Calculated properties

- beta-Si3N4 (P63/m), interstitial Si, charge -3, spin 1/2, about C3h symmetry, nucleus: N with 3 Si at 1.73 to 1.82 Å, 2.73 Å from the atom with the most spin, mean of 3 alike: PBEsol on HSE06 geometries isotropic ¹⁴N hyperfine coupling a -0.41 MHz, axial ¹⁴N hyperfine coupling b (A∥ = a + 2b) 0.27 MHz, quadrupole coupling eQVzz/h of ¹⁴N -2.22 MHz, net spin on the atom (in its Voronoi cell) 0.007 electrons